Relaxed structures from a DFT study of a Si vacancy near the interface of SiO2 on 4H-SiC(1-100)

They can include metastable forms and reference structures, such as a clean host or a free molecule. Learned potentials proposed many of the starting structures, and made any amorphous part.

A periodic cell (C80H4O69Si111, charge -1, net moment 3 μB), relaxed in r2SCAN:
264
Lattice="12.3112 0 0 0 10.0772 0 -0.1149 0.7693 25.09" pbc="T T T"
Si 7.628 5.17 0.19
Si 4.533 5.283 0.175
C 7.764 7.075 0.203
C 1.492 7.188 0.235
C 4.609 7.197 0.152
H 3.025 10.033 0.162
Si 1.482 5.298 0.313
Si 10.752 5.149 0.352
C 10.745 7.041 0.371
C 6.079 4.581 1.049
Si 6.1 2.695 1.136
Si 3.03 2.787 1.123
C 9.157 4.546 1.126
Si 3.058 7.769 1.131
Si 6.166 7.778 1.058
Si 9.188 2.701 1.226
Si 12.298 2.655 1.159
C 12.305 4.541 1.171
C 3.037 4.681 1.179
Si 9.217 7.764 1.201
Si 12.284 7.766 1.186
C 3.042 9.637 1.187
C 12.238 9.644 1.187
C 6.171 9.661 1.153
C 9.195 9.659 1.173
Si 1.501 0.199 2.043
Si 4.592 0.208 2.016
C 1.531 2.092 2.028
C 4.553 2.107 1.997
Si 7.668 0.194 2.092
Si 10.726 0.191 2.096
C 7.636 2.091 2.063
C 10.747 2.086 2.067
Si 6.113 5.223 2.879
Si 9.183 5.218 2.92
Si 3.048 5.256 2.948
C 3.055 7.144 2.914
C 6.151 7.122 2.852
C 9.21 7.114 2.947
C 12.288 7.108 2.941
Si 12.285 5.207 2.95
Si 1.515 2.71 3.82
Si 4.574 2.712 3.798
Si 7.653 2.71 3.832
Si 10.741 2.705 3.836
C 1.514 4.601 3.839
C 4.586 4.603 3.8
C 7.647 4.598 3.799
C 10.731 4.593 3.812
Si 7.666 7.743 3.819
Si 10.748 7.742 3.843
Si 1.515 7.753 3.826
Si 4.605 7.762 3.787
C 1.5 9.641 3.82
C 4.592 9.649 3.786
C 7.669 9.629 3.839
C 10.736 9.629 3.844
Si 3.053 0.187 4.701
Si 6.134 0.195 4.712
Si 12.276 0.186 4.727
C 3.046 2.085 4.698
C 6.111 2.086 4.681
C 9.202 2.084 4.71
C 12.283 2.086 4.71
Si 9.187 0.19 4.753
Si 1.506 5.232 5.618
Si 4.588 5.231 5.582
Si 7.66 5.226 5.591
Si 10.739 5.229 5.597
C 1.512 7.126 5.607
C 4.594 7.12 5.566
C 7.669 7.116 5.588
C 10.751 7.112 5.606
C 5.998 9.585 6.4
C 9.33 9.588 6.444
Si 3.043 2.707 6.475
Si 6.125 2.688 6.46
Si 9.207 2.69 6.493
Si 12.274 2.708 6.489
C 3.051 4.598 6.494
C 6.113 4.596 6.459
C 9.213 4.599 6.477
C 12.271 4.598 6.497
Si 3.063 7.75 6.48
Si 6.145 7.758 6.479
Si 9.197 7.758 6.499
Si 12.276 7.751 6.502
C -0.026 9.638 6.503
C 3.038 9.638 6.482
C 4.582 2.082 7.33
C 1.497 2.084 7.361
C 10.754 2.093 7.401
C 7.661 2.232 7.35
Si 1.505 10.266 7.376
Si 4.601 10.267 7.36
Si 10.732 10.273 7.406
Si 6.128 5.223 8.232
C 6.146 7.114 8.244
Si 3.057 5.227 8.281
Si 9.205 5.226 8.262
Si 12.261 5.23 8.282
C -0.037 7.123 8.289
C 3.064 7.121 8.269
C 9.213 7.116 8.27
Si 1.488 2.7 9.13
Si 4.597 2.707 9.08
Si 7.665 2.687 9.12
C 7.656 4.596 9.109
Si 4.629 7.738 9.139
Si 7.679 7.756 9.142
C 4.595 9.619 9.126
Si 10.749 2.716 9.187
C 1.49 4.592 9.152
C 4.609 4.596 9.169
C 10.729 4.607 9.214
Si 1.515 7.747 9.152
Si 10.727 7.754 9.182
C 1.504 9.634 9.161
C 10.764 9.64 9.185
C 7.69 9.583 9.296
C 3.053 2.05 9.918
C 6.106 2.072 9.966
C 9.201 2.081 10.031
Si 3.064 10.229 10.009
Si 6.136 10.269 9.977
Si 9.219 10.277 10.041
C -0.013 2.101 10.114
Si -0.022 10.273 10.086
Si 7.65 5.236 10.849
Si 1.485 5.239 10.917
C 1.52 7.129 10.935
C 4.666 7.115 10.931
C 7.683 7.125 10.948
Si 4.651 5.222 10.98
Si 10.717 5.261 11.019
C 10.713 7.153 10.998
Si 3.037 2.7 11.613
Si 6.069 2.674 11.713
C 3.035 4.589 11.749
Si 9.211 2.685 11.797
C 9.124 4.561 11.783
Si 3.113 7.699 11.775
Si -0.03 7.767 11.811
Si 6.178 7.806 11.83
C 3.074 9.57 11.8
C 6.131 9.68 11.772
Si -0.015 2.756 11.929
C 6.206 4.548 11.864
C -0.044 4.652 11.931
Si 9.175 7.821 11.877
C -0.017 9.629 11.89
C 9.233 9.698 11.856
C 4.515 2.091 12.598
C 7.604 2.116 12.637
C 1.612 2.051 12.653
C 10.738 2.091 12.726
Si 1.569 10.224 12.688
Si 4.591 10.276 12.659
Si 7.65 10.327 12.674
Si 10.764 10.294 12.799
O 8.7 4.942 13.158
O 3.279 6.928 13.236
O 12.243 7.109 13.319
Si 7.154 4.447 13.521
Si 2.989 5.335 13.452
O 6.38 7.495 13.468
O 8.977 7.562 13.518
Si 0.083 5.509 13.612
H 10.67 2.484 13.75
O 7.308 2.835 13.894
O 2.121 2.521 13.959
Si 3.765 2.775 14.125
H 4.611 9.827 14.068
O 1.562 5.248 14.202
O 1.716 9.723 14.227
O 7.609 9.721 14.198
O 4.001 4.404 14.335
Si 7.655 8.091 14.335
O 10.832 9.836 14.38
O 11.382 5.093 14.804
O 6.65 5.121 14.87
O 4.198 2.079 15.496
O 2.795 7.746 15.744
Si 1.759 9.002 15.665
O 7.649 7.81 15.934
Si 11.19 9.41 15.901
O 0.238 8.518 15.978
Si 11.332 4.685 16.365
Si 6.109 5.163 16.384
O 11.02 3.097 16.457
O 5.078 6.415 16.463
O 9.958 8.672 16.614
O 11.516 0.611 16.822
Si 3.989 7.532 16.831
O 2.279 10.101 16.755
Si 4.194 2.843 16.92
O 5.484 3.789 16.969
O 2.953 3.867 17.095
O 0.444 4.935 17.14
O 10.12 5.454 17.092
O 4.625 9.032 17.102
Si 8.503 8.35 17.239
O 7.415 5.27 17.284
Si 11.697 2.037 17.475
O 0.937 2.428 17.72
Si 3.585 10.155 17.724
Si 1.53 3.934 17.836
O 4.168 1.579 17.943
Si 8.797 5.537 18.021
O 7.773 9.639 17.962
O 3.251 7.107 18.218
O 8.675 7.146 18.352
O 11.031 2.159 18.936
O 8.899 4.368 19.162
O 3.183 9.598 19.197
O 1.808 4.343 19.374
Si 8.02 10.206 19.497
Si 3.334 8.018 19.558
O 9.595 9.799 19.614
O 7.891 1.79 19.782
O 4.82 7.778 20.14
Si 8.561 3.251 20.324
O 11.697 8.164 20.34
Si 11.282 2.167 20.538
O 2.088 7.604 20.473
O 7.015 9.318 20.471
Si 10.675 9.379 20.74
Si 1.207 4.347 20.874
O 11.543 0.645 21.04
O 0.203 3.087 21.019
O 9.905 2.79 21.11
O 0.384 5.742 21.06
Si 0.611 7.349 21.072
Si 6.111 8.069 21.067
O 6.934 6.676 21.232
O 7.78 4.181 21.438
O 2.441 4.155 21.939
O 9.676 8.98 21.936
Si 7.802 5.652 22.163
O 9.242 6.433 22.338
O 5.487 8.34 22.526
O 0.615 7.909 22.572
Si 9.376 7.897 23.067
O 2.936 8.968 23.108
Si 2.744 4.516 23.491
Si 1.406 8.798 23.649
Si 4.473 8.932 23.617
O 4.096 5.426 23.748
O 7.314 5.476 23.71
O 0.769 10.312 23.677
O 4.97 10.497 23.728
O 7.648 0.905 23.851
O 10.495 0.878 23.882
O 1.458 5.431 23.897
O 7.997 8.243 23.895
H 10.695 5.504 24.03
O 10.652 8.133 24.042
Si 11.984 1.044 24.565
Si 6.173 1.121 24.554
Si 9.071 1.211 24.6
O 2.857 3.267 24.56
O 5.961 2.731 24.741
O -0.09 2.663 24.762
O 9.081 2.834 24.809

A periodic cell (C80H4O69Si111, charge -1, net moment 1 μB), relaxed in r2SCAN:
264
Lattice="12.3112 0 0 0 10.0772 0 -0.1149 0.7693 25.09" pbc="T T T"
Si 7.611 5.14 0.203
Si 4.521 5.249 0.195
C 7.746 7.046 0.22
C 4.594 7.164 0.169
H 3.058 10.017 0.224
Si 1.468 5.266 0.332
C 1.472 7.159 0.253
Si 10.731 5.121 0.366
C 10.725 7.015 0.381
Si 3.023 2.748 1.147
C 6.066 4.545 1.067
C 9.138 4.514 1.142
Si 6.149 7.745 1.086
Si 12.276 2.628 1.179
Si 6.083 2.659 1.177
C 12.285 4.515 1.187
C 3.025 4.644 1.196
Si 3.041 7.737 1.15
Si 9.198 7.738 1.217
Si 12.26 7.739 1.203
C 3.035 9.604 1.242
C 6.149 9.623 1.214
C 9.157 9.632 1.237
C 12.203 9.617 1.226
Si 9.16 2.669 1.26
C 1.512 2.065 2.042
C 4.541 2.063 2.037
Si 1.478 0.172 2.062
Si 4.588 0.165 2.101
Si 10.688 0.167 2.146
C 7.615 2.054 2.104
C 10.726 2.062 2.096
Si 7.622 0.161 2.189
Si 6.104 5.183 2.9
Si 9.163 5.188 2.933
C 3.03 7.101 2.92
C 6.138 7.085 2.875
Si 3.041 5.216 2.964
Si 12.268 5.186 2.964
C 9.199 7.084 2.952
C 12.263 7.086 2.958
Si 4.586 2.649 3.844
Si 1.505 2.689 3.829
C 7.636 4.55 3.811
C 1.499 4.578 3.849
C 4.582 4.551 3.817
C 10.716 4.581 3.833
Si 1.495 7.733 3.828
Si 4.576 7.712 3.799
Si 7.664 7.718 3.833
C 1.46 9.62 3.829
Si 7.618 2.654 3.872
Si 10.725 2.691 3.857
Si 10.723 7.724 3.856
C 4.553 9.583 3.873
C 10.687 9.611 3.913
C 7.618 9.596 3.952
Si 3.01 0.159 4.709
Si 12.251 0.175 4.739
C 6.108 1.995 4.743
C 3.027 2.059 4.715
C 9.192 2.07 4.74
C 12.27 2.074 4.722
Si 9.133 0.183 4.809
Si 5.999 10.037 5.06
Si 1.501 5.231 5.616
Si 4.593 5.179 5.591
Si 7.676 5.182 5.589
Si 10.722 5.226 5.612
C 7.718 7.04 5.572
C 1.496 7.12 5.608
C 4.565 7.054 5.557
C 10.725 7.135 5.633
Si 6.162 7.789 6.287
Si 6.143 2.618 6.481
Si 3.027 2.721 6.476
Si 9.224 2.673 6.513
Si 12.278 2.715 6.49
C 6.151 4.539 6.474
C 3.038 4.598 6.496
C 9.209 4.559 6.502
C 12.266 4.606 6.502
Si 3.056 7.74 6.466
Si 9.173 7.776 6.511
Si 12.272 7.751 6.504
C 2.993 9.625 6.47
C 12.255 9.632 6.509
C 9.096 9.722 6.646
Si 4.592 0.287 7.18
C 4.556 2.155 7.345
C 7.744 1.886 7.407
C 1.491 2.086 7.363
C 10.772 2.095 7.415
Si 1.49 10.268 7.371
Si 10.751 10.283 7.419
C 8.047 0.342 7.58
C 6.17 7.189 8.147
Si 6.145 5.266 8.193
Si -0.036 5.246 8.28
Si 3.066 5.248 8.27
Si 9.224 5.24 8.257
C -0.022 7.136 8.291
C 3.071 7.139 8.255
C 9.235 7.132 8.264
C 4.651 9.664 8.998
C 7.759 9.754 8.963
Si 1.502 2.721 9.121
Si 7.693 2.714 9.115
Si 4.598 2.764 9.067
C 1.503 4.612 9.149
C 7.67 4.611 9.073
Si 1.534 7.768 9.143
Si 4.656 7.783 9.063
Si 7.694 7.826 9.058
Si 10.772 2.741 9.19
C 4.63 4.649 9.153
C 10.745 4.631 9.216
Si 10.751 7.77 9.179
C 1.522 9.653 9.151
C 10.79 9.658 9.189
C 3.071 2.083 9.904
C 6.121 2.121 9.933
Si 3.111 10.263 9.936
Si 6.175 10.323 9.868
C 9.225 2.116 10.037
Si 9.254 10.318 10.028
C 0.006 2.124 10.116
Si 0.008 10.296 10.084
Si 7.668 5.281 10.807
Si 1.504 5.266 10.91
Si 4.67 5.272 10.948
C 1.541 7.156 10.927
C 4.691 7.165 10.874
C 7.702 7.199 10.869
Si 10.739 5.29 11.017
C 10.736 7.181 10.991
Si 3.059 2.734 11.594
Si 6.089 2.721 11.68
C 3.061 4.624 11.729
Si 3.147 7.734 11.739
C 3.116 9.605 11.74
C 6.187 9.725 11.66
Si 9.232 2.73 11.794
C 6.228 4.599 11.83
C 9.136 4.609 11.766
Si -0.005 7.794 11.806
Si 6.198 7.854 11.764
Si 9.192 7.857 11.839
C 9.246 9.731 11.818
Si 0.008 2.783 11.926
C -0.023 4.679 11.93
C 0.011 9.656 11.884
C 1.64 2.08 12.641
C 4.543 2.128 12.568
C 7.619 2.161 12.611
Si 4.641 10.314 12.576
Si 7.668 10.371 12.624
C 10.756 2.123 12.722
Si 1.612 10.251 12.656
Si 10.784 10.325 12.777
O 8.708 4.985 13.14
O 3.328 6.961 13.2
O -0.053 7.135 13.313
Si 3.024 5.372 13.429
O 6.391 7.544 13.403
Si 7.16 4.489 13.492
O 8.978 7.598 13.475
Si 0.112 5.538 13.61
H 10.693 2.505 13.75
O 2.151 2.545 13.946
O 7.312 2.876 13.867
H 4.711 9.836 13.973
Si 3.796 2.8 14.104
O 7.605 9.761 14.143
O 1.6 5.292 14.184
O 1.781 9.731 14.188
O 4.028 4.43 14.314
Si 7.657 8.132 14.29
O 10.828 9.853 14.354
O 11.422 5.117 14.81
O 6.641 5.167 14.832
O 4.229 2.097 15.471
Si 1.788 9.02 15.632
O 2.815 7.756 15.727
O 7.658 7.855 15.891
O 0.26 8.547 15.93
Si 11.202 9.428 15.874
Si 11.367 4.703 16.371
Si 6.127 5.18 16.358
O 11.045 3.116 16.457
O 5.096 6.429 16.466
O 9.973 8.688 16.592
O 2.302 10.118 16.726
O 11.532 0.63 16.791
Si 4 7.542 16.826
Si 4.221 2.853 16.901
O 5.507 3.804 16.945
O 2.975 3.868 17.089
O 0.479 4.944 17.146
O 10.16 5.473 17.103
O 4.641 9.04 17.092
O 7.458 5.272 17.221
Si 8.511 8.37 17.211
Si 11.714 2.045 17.469
O 0.953 2.433 17.722
Si 3.601 10.166 17.708
Si 1.558 3.934 17.843
O 4.196 1.586 17.92
O 7.784 9.652 17.947
Si 8.814 5.547 18
O 3.251 7.122 18.207
O 8.671 7.159 18.316
O 11.039 2.14 18.927
O 8.888 4.38 19.145
O 3.186 9.613 19.177
O 1.838 4.334 19.381
Si 8.014 10.208 19.492
Si 3.328 8.033 19.55
O 9.586 9.793 19.626
O 7.888 1.794 19.771
O 4.808 7.787 20.14
Si 8.554 3.26 20.31
O 11.686 8.163 20.354
Si 11.278 2.165 20.531
O 2.075 7.628 20.459
O 7.003 9.32 20.46
Si 10.661 9.376 20.758
Si 1.217 4.338 20.877
O 0.202 3.085 21.002
O 0.399 5.738 21.048
O 11.522 0.648 21.055
O 9.903 2.806 21.089
Si 0.608 7.349 21.074
Si 6.096 8.076 21.073
O 6.917 6.681 21.243
O 7.768 4.185 21.424
O 2.434 4.133 21.956
O 9.662 8.971 21.951
Si 7.785 5.648 22.167
O 9.228 6.423 22.338
O 5.467 8.352 22.528
O 0.614 7.888 22.58
Si 9.364 7.881 23.079
O 2.916 8.955 23.137
Si 2.734 4.484 23.513
Si 4.456 8.91 23.642
O 7.303 5.458 23.715
Si 1.386 8.775 23.672
O 0.731 10.281 23.713
O 4.085 5.395 23.766
O 4.944 10.473 23.785
O 10.453 0.835 23.932
O 7.617 0.86 23.906
O 1.445 5.397 23.917
O 7.985 8.216 23.911
H 10.673 5.476 24.044
O 10.646 8.1 24.049
Si 11.945 1.011 24.601
Si 6.148 1.088 24.616
O 2.849 3.232 24.58
Si 9.033 1.176 24.658
O 12.187 2.631 24.785
O 5.944 2.699 24.781
O 9.05 2.8 24.844

A periodic cell (C80H4O69Si111), relaxed in r2SCAN:
264
Lattice="12.3112 0 0 0 10.0772 0 -0.1149 0.7693 25.09" pbc="T T T"
Si 7.601 5.171 0.196
Si 4.506 5.283 0.185
C 7.735 7.077 0.218
C 4.58 7.197 0.165
H 2.989 10.032 0.174
Si 1.452 5.294 0.324
C 1.455 7.184 0.254
Si 10.719 5.148 0.366
C 10.709 7.042 0.392
Si 2.998 2.786 1.129
C 9.125 4.545 1.148
C 6.054 4.582 1.065
Si 3.026 7.767 1.137
Si 6.136 7.778 1.069
Si 6.068 2.698 1.158
Si 12.26 2.652 1.17
C 12.272 4.539 1.186
C 3.011 4.68 1.193
Si 9.179 7.766 1.224
Si 12.246 7.763 1.205
C 2.999 9.636 1.199
C 12.179 9.64 1.225
C 6.129 9.661 1.192
C 9.132 9.66 1.245
Si 9.152 2.7 1.252
Si 1.454 0.198 2.045
Si 4.548 0.207 2.029
C 1.497 2.091 2.034
C 4.52 2.106 2.014
Si 10.67 0.191 2.146
C 7.6 2.09 2.095
C 10.711 2.085 2.094
Si 7.595 0.197 2.171
Si 6.096 5.223 2.887
Si 9.158 5.222 2.934
C 3.028 7.141 2.927
C 6.129 7.122 2.868
Si 12.258 5.206 2.961
Si 3.025 5.256 2.956
C 9.176 7.121 2.973
C 12.252 7.107 2.962
Si 1.487 2.711 3.817
Si 4.544 2.72 3.804
Si 7.626 2.71 3.847
C 1.492 4.599 3.845
C 4.57 4.609 3.813
C 7.628 4.6 3.818
C 10.706 4.599 3.833
Si 7.633 7.747 3.845
Si 1.486 7.751 3.829
Si 4.581 7.756 3.785
C 1.442 9.638 3.816
C 4.525 9.635 3.795
Si 10.714 2.708 3.852
Si 10.714 7.741 3.865
C 10.664 9.628 3.917
C 7.56 9.632 3.973
Si 2.987 0.183 4.677
Si 12.237 0.19 4.737
C 3.018 2.082 4.695
C 6.083 2.096 4.692
C 9.174 2.084 4.733
C 12.259 2.087 4.718
Si 5.943 0.215 4.837
Si 9.119 0.194 4.826
Si 1.504 5.232 5.616
Si 4.61 5.206 5.597
Si 7.672 5.207 5.606
Si 10.726 5.226 5.616
C 1.507 7.122 5.607
C 4.615 7.132 5.581
C 7.687 7.111 5.61
C 10.73 7.133 5.637
C 3.015 9.624 6.442
Si 6.153 2.621 6.475
Si 3.041 2.714 6.462
Si 9.215 2.657 6.514
Si 12.28 2.714 6.488
C 6.155 4.544 6.483
C 3.058 4.604 6.491
C 9.204 4.561 6.504
C 12.272 4.603 6.503
Si -0.03 7.747 6.511
Si 3.057 7.744 6.475
Si 6.174 7.697 6.494
Si 9.2 7.782 6.532
C 12.275 9.632 6.503
C 9.118 9.708 6.657
Si 4.627 10.285 7.141
C 4.585 2.092 7.313
C 7.722 1.828 7.386
C 1.504 2.084 7.353
C 10.773 2.09 7.411
Si 1.509 10.266 7.365
Si 10.767 10.277 7.427
C 8.02 0.239 7.568
Si 6.158 5.205 8.234
C 6.187 7.108 8.246
Si -0.027 5.231 8.286
Si 3.075 5.228 8.276
Si 9.234 5.219 8.269
C -0.011 7.121 8.292
C 3.086 7.122 8.258
C 9.245 7.112 8.277
C 4.677 9.625 8.975
C 7.784 9.71 8.978
Si 1.513 2.703 9.121
Si 4.615 2.708 9.062
Si 7.702 2.66 9.115
C 1.515 4.593 9.147
C 7.689 4.561 9.082
Si 1.543 7.748 9.148
Si 4.657 7.744 9.105
Si 7.723 7.789 9.117
C 1.538 9.634 9.138
Si 10.782 2.721 9.194
C 4.633 4.599 9.154
C 10.756 4.611 9.219
Si 10.765 7.749 9.192
C 10.807 9.637 9.189
C 3.084 2.051 9.895
C 6.133 2.078 9.935
Si 3.126 10.234 9.928
Si 6.195 10.278 9.875
C 9.237 2.083 10.033
Si 9.275 10.285 10.04
C 0.018 2.103 10.11
Si 0.024 10.276 10.086
Si 7.682 5.239 10.823
Si 1.514 5.241 10.915
C 1.552 7.132 10.926
C 4.699 7.127 10.895
C 7.722 7.155 10.901
Si 4.678 5.231 10.961
Si 10.752 5.265 11.026
C 10.749 7.155 10.999
Si 3.072 2.703 11.594
Si 6.1 2.685 11.687
C 3.069 4.593 11.732
C 3.133 9.577 11.729
C 6.2 9.686 11.662
Si 9.245 2.698 11.797
C 6.238 4.562 11.835
C 9.151 4.574 11.773
Si 3.153 7.704 11.751
Si 0.009 7.77 11.812
Si 6.212 7.817 11.785
C 9.264 9.7 11.828
Si 0.022 2.759 11.928
C -0.01 4.655 11.931
Si 9.21 7.826 11.866
C 0.025 9.632 11.88
C 1.653 2.051 12.637
C 4.554 2.095 12.567
C 7.632 2.127 12.612
Si 4.653 10.283 12.578
Si 7.683 10.339 12.63
C 10.771 2.096 12.719
Si 1.627 10.223 12.654
Si 10.801 10.3 12.787
O 8.718 4.956 13.142
O 3.325 6.932 13.209
O -0.032 7.111 13.315
Si 3.029 5.34 13.439
O 6.402 7.514 13.419
Si 7.173 4.457 13.505
O 8.992 7.572 13.497
Si 0.119 5.513 13.618
H 10.706 2.482 13.747
O 2.164 2.515 13.939
O 7.324 2.842 13.866
H 4.717 9.8 13.973
Si 3.808 2.77 14.109
O 7.611 9.734 14.146
O 1.605 5.253 14.19
O 1.8 9.691 14.176
O 4.042 4.4 14.31
Si 7.667 8.107 14.31
O 10.846 9.835 14.359
O 6.652 5.137 14.84
O 11.418 5.097 14.805
O 4.244 2.075 15.476
Si 1.797 8.998 15.634
O 2.819 7.731 15.734
O 7.661 7.839 15.907
O 0.267 8.534 15.933
Si 11.211 9.416 15.887
Si 11.367 4.69 16.371
Si 6.134 5.162 16.368
O 11.046 3.103 16.456
O 5.099 6.407 16.465
O 9.975 8.68 16.595
O 2.314 10.109 16.711
O 11.539 0.618 16.799
Si 4.005 7.521 16.834
Si 4.229 2.834 16.907
O 5.517 3.784 16.951
O 2.982 3.85 17.085
O 0.485 4.933 17.132
O 10.164 5.465 17.102
O 4.644 9.019 17.098
O 7.464 5.265 17.229
Si 8.516 8.364 17.224
Si 11.717 2.037 17.473
O 0.956 2.424 17.725
Si 3.605 10.151 17.705
Si 1.562 3.926 17.835
O 4.202 1.568 17.924
Si 8.822 5.543 18.006
O 7.784 9.648 17.953
O 3.257 7.101 18.217
O 8.679 7.153 18.328
O 11.038 2.142 18.929
O 8.896 4.381 19.155
O 3.173 9.6 19.17
O 1.835 4.339 19.372
Si 8.014 10.215 19.493
Si 3.325 8.025 19.552
O 9.586 9.802 19.626
O 7.888 1.8 19.776
O 4.805 7.793 20.148
Si 8.558 3.263 20.316
O 11.684 8.171 20.349
Si 11.279 2.17 20.532
O 2.075 7.625 20.471
O 7.004 9.329 20.466
Si 10.663 9.386 20.753
Si 1.209 4.348 20.863
O 0.203 3.091 21.004
O 0.388 5.744 21.044
O 11.527 0.654 21.06
O 9.904 2.805 21.098
Si 0.601 7.353 21.068
Si 6.095 8.088 21.073
O 6.915 6.694 21.253
O 7.775 4.194 21.434
O 2.429 4.157 21.947
O 9.667 8.987 21.954
Si 7.785 5.659 22.167
O 9.224 6.439 22.357
O 5.464 8.372 22.531
O 0.598 7.896 22.579
Si 9.36 7.903 23.08
O 2.9 8.977 23.135
Si 2.722 4.514 23.497
Si 4.442 8.938 23.626
O 7.295 5.476 23.719
Si 1.367 8.793 23.661
O 0.712 10.299 23.712
O 4.073 5.424 23.764
O 4.925 10.504 23.771
O 7.604 0.89 23.893
O 10.432 0.851 23.938
O 1.433 5.425 23.913
O 7.983 8.251 23.918
H 10.658 5.501 24.046
O 10.635 8.127 24.063
Si 11.926 1.031 24.594
Si 6.133 1.122 24.588
O 2.832 3.265 24.572
Si 9.015 1.204 24.652
O 5.932 2.734 24.768
O 12.169 2.651 24.781
O 9.037 2.828 24.841
